InGa2B3As2P4 in P1
functional: PET-MAD-S 1.6 (machine-learned potential)
bulk modulus K: 96 GPa